{"formula": "alpha-cristobalite SiO2 (101) surface carrying 4.9 × 10¹⁴ single silanols/cm²", "case": "band of the Mo-C stretch of C bonded to Mo and O (one mode per cell) at the reacting site after the step Mo(CO)6 → Mo(CO)5* + CO, 1.6 nm² cell", "xc": "rev-vdW-DF2", "remark": "the product may have lower forms", "mean length of the stretching bonds [Å]": 1.970}